| formula | space group | case | method | result |
|---|---|---|---|---|
| tetragonal SnSiC2 | P-4m2 | - | GW (G₀W₀@PBE) | calculated band gap 1.7 eV |
| tetragonal Sn2TeSe | P4/mmm | - | optB88-vdW | volume 31 Å³ per atom |
| orthorhombic intermetallic HfZrV4 | Pmma | (2,2) superlattice | PET-OMat-S (machine-learned potential) | volume 16 Å³ per atom |
| platinum disulphide (PtS2) | - | ultrathin sheet, bilayer, parallel stacking, S over S | HSE06@PBE | ionization energy 6.6 eV |